Calculated properties

With r²SCAN, we obtain for BaPbIn4O8 (Pm) a density of 5.842 g/cm³, a mean distance to the nearest neighbour of 2.106 Å, a lattice constant a of 5.706 Å, a lattice constant b of 9.094 Å, a lattice constant c of 5.779 Å and a β of the conventional cell of 118.0 °.
With GGA-PBEsol, we obtain for RhPtNiGa (F-43m) ((110)-plane biaxial strain: +1.5%) a density of 13.26 g/cm³, a mean distance to the nearest neighbour of 2.561 Å, a shortest distance from Rh to its first shell of neighbours of 2.558 Å, a longest distance from Rh to its first shell of neighbours of 2.620 Å and a strain normal to the (110) plane of -1.425 %.
Calculations on TiTa3C3Si (R3m) with r²SCAN yield a density of 11.06 g/cm³, a mean distance to the nearest neighbour of 2.248 Å, a lattice constant a of 3.095 Å, a lattice constant c of 35.55 Å and a mean distance from the Ti site to its 6 nearest neighbours of 2.191 Å.
Calculations on Ir7Pt (Fmm2) with GGA-PBEsol yield a density of 22.42 g/cm³, a mean distance to the nearest neighbour of 2.703 Å, a lattice constant a of 5.443 Å, a lattice constant b of 8.894 Å, a lattice constant c of 9.429 Å and a mean distance from the Ir site to its 12 nearest neighbours of 2.721 Å.
Calculations on In4BNP4 (R3m) with r²SCAN yield a density of 4.867 g/cm³, a mean distance to the nearest neighbour of 2.270 Å, a lattice constant a of 3.862 Å, a lattice constant c of 48.18 Å and a mean distance from the In site to its first shell of neighbours of 2.421 Å.
Calculations on V9Nb4 (R-3m) with GGA-PBEsol yield a density of 7.243 g/cm³, a mean distance to the nearest neighbour of 2.549 Å, a lattice constant a of 4.953 Å, a lattice constant c of 26.87 Å and a mean distance from the Nb site to its first shell of neighbours of 2.933 Å.
Measurements on Co2Ge (hexagonal, P63/mmc) find a density of 8.91 g/cm³ (theoretical). With r²SCAN, we obtain for Co2Ge (P-62m) a density of 9.060 g/cm³, a mean distance to the nearest neighbour of 2.401 Å, a lattice constant a of 6.688 Å, a lattice constant c of 2.704 Å and a mean distance from the Co site to its first shell of neighbours of 2.577 Å.
In experiments on Rb2UO4 (I4/mmm), a = 4.345, c = 13.85 Å (tetragonal). Calculations on Rb2UO4 (I4/mmm) with HSE yield a density of 5.906 g/cm³, a mean distance to the nearest neighbour of 2.282 Å, a lattice constant a of 4.368 Å, a lattice constant c of 13.94 Å and a mean distance from the Rb site to its first shell of neighbours of 2.959 Å.